{"formula": "1T-SSeSn", "case": "ultrathin sheet, 4-layer stack", "xc": "DFT (LDA)", "remark": "doubtful", "E_vac − E_VBM [eV]": 6.8}
{"formula": "BaS2", "sg": "Cmmm", "xc": "PET-MAD-S 1.6 (machine-learned potential)", "heat of formation [eV atom⁻¹]": -1.7}